Formula  Space group  System  Method  Remark  Binding energy (positive if they attract) (Fermi level at the host's own trapped hole's level) [eV]
monoclinic HfO<sub>2</sub>  P2<sub>1</sub>/c, no. 14  (N<sub>O</sub>–Si<sub>Hf</sub>) defect complex  HSE06  N_O–Si_Hf(+5) can rearrange into a lower defect; the host may rearrange around N_O(+6); N_O(+6) may not be converged  1.46